crystal	symmetry	case	method	remark	substitution energy [eV]
HgZn5SeTe5	P3m1	Li substituting for Zn (site 2 of 5), 1 in 15	RPBE	doubtful: it includes the strain energy of another functional's geometry	-0.73
Pd2Si	P31m	aluminum incorporated on the silicon sublattice (Al(Si)) (site 2 of 2), 1/9 substitution	PBEsol	-	0.21
body-centered cubic V	-	substitutional tantalum atom (Ta(V)), 1/32 substitution	PBE	-	0.23
LaYAl2O6	R32	strontium incorporated on the yttrium sublattice (Sr(Y)), 1/4 substitution	PBE	-	3.39
Na4SeSO8	F222	nitrogen incorporated on the oxygen sublattice (N(O)) (4-fold site), 1/16 substitution	PBEsol	-	4.87
ordered AlP0.25As0.75	Pmm2	lead incorporated on the aluminum sublattice (Pb(Al)) (next to 4 As), 1/16 substitution	PBEsol+D3(BJ)	doubtful: it includes the strain energy of another functional's geometry	2.18
SnPtS4	P-3m1	iodine incorporated on the sulfur sublattice (I(S)) (next to 3 Pt), 1/16 substitution	PET-OMat-S+D3(BJ) (machine-learned potential)	-	0.61
ZrSiC2	R3m	gallium incorporated on the silicon sublattice (Ga(Si)), 1/7 substitution	PBE	doubtful: it includes the strain energy of another functional's geometry	1.47
ZnPb2SnO5	P3m1	Cl substituting for O (site 2 of 5), 1 in 20	rev-vdW-DF2	-	1.87
Sn2S3Te	Ima2	Ti substituting for Sn (next to 4 S and 2 Te), 1 in 8	PBE	-	-2.28
ScAl5N6	C2/m	P substituting for N (site 2 of 2), 1 in 18	r2SCAN	-	5.66
ordered Ba0.5Sr0.5Ti0.5Zr0.5O3	F-43m	bismuth incorporated on the titanium sublattice (Bi(Ti)), 1/4 substitution	SevenNet-l3i5 (machine-learned potential)	-	7.30
RuAl2	P4/mmm	gallium incorporated on the aluminum sublattice (Ga(Al)), 1/16 substitution	SevenNet-0 (machine-learned potential)	-	0.16
α-Si3N4	-	germanium incorporated on the nitrogen sublattice (Ge(N)) (site 2 of 4), 1/16 substitution	MACE-MPA-0 (machine-learned potential)	-	7.23
AlB2P2As	Imm2	tin incorporated on the aluminum sublattice (Sn(Al)), 1/5 substitution	LAK	doubtful: it includes the strain energy of another functional's geometry	3.06
Ga4As3P	P-43m	Sb substituting for P, 1 in 4	MACE-MPA-0+D3(BJ) (machine-learned potential)	-	0.69
C15 ZrZn2	Fd-3m	niobium incorporated on the zirconium sublattice (Nb(Zr)), 1/8 substitution	PET-MAD-S 1.6 (machine-learned potential)	-	0.46
PtPd2	P-3m1	nickel incorporated on the palladium sublattice (Ni(Pd)) (next to 12 Pd), 1/16 substitution	r²SCAN+rVV10	doubtful: it includes the strain energy of another functional's geometry	-0.15
HfNbCN	R3m	Zr substituting for Nb, 1 in 7	r2SCAN	-	-1.19
Si2N2O	Cmc21	carbon incorporated on the nitrogen sublattice (C(N)), 1/16 substitution	PET-OMat-S+D3(BJ) (machine-learned potential)	-	3.51
alpha-MoSi2	I4/mmm	antimony incorporated on the silicon sublattice (Sb(Si)), 1/18 substitution	PET-OMAD-S (machine-learned potential)	-	2.21
Ga2AlN2As	P3m1	silicon incorporated on the nitrogen sublattice (Si(N)) (next to 4 Ga), 1/8 substitution	MACE-MPA-0 (machine-learned potential)	-	2.17
ordered NbS0.5Se1.5	P3m1	phosphorus incorporated on the sulfur sublattice (P(S)), 1/4 substitution	PBE+D3(BJ)	-	1.75
ScSi2NbO8	I-4m2	Hf substituting for Nb, 1 in 4	LAK	doubtful: it includes the strain energy of another functional's geometry	-0.53
Ca2BiNbO6	Amm2	lead incorporated on the calcium sublattice (Pb(Ca)), 1/8 substitution	BLYP	doubtful: it includes the strain energy of another functional's geometry	4.16
Hf3Ru3As2P	P3	Pb substituting for As (next to 3 Hf and 6 Ru), 1 in 6	PBEsol	-	2.72
ordered MgZnSi0.5Ge0.5S4	C2/m	lithium incorporated on the zinc sublattice (Li(Zn)), 1/4 substitution	PET-MAD-S 1.6 (machine-learned potential)	-	-0.03
SnPtS3Se	Pm	Ga substituting for Sn, 1 in 4	PBE+D3(BJ)	-	0.25
ZnNi3O4	R-3m	lithium incorporated on the nickel sublattice (Li(Ni)), 1/12 substitution	PBEsol	-	-2.73
trigonal Te	P3121	substitutional arsenic atom (As(Te)), 1/27 substitution	PET-MAD-S 1.6 (machine-learned potential)	doubtful: it includes the strain energy of another functional's geometry	0.51
Bi4Sb2STe8	P-1	Mg substituting for Bi (next to 2 S and 4 Te), 1 in 8	r²SCAN+rVV10	-	-1.16
ZrWS4	P-6m2	indium incorporated on the zirconium sublattice (In(Zr)), 1/4 substitution	r²SCAN+rVV10	doubtful: it includes the strain energy of another functional's geometry	4.09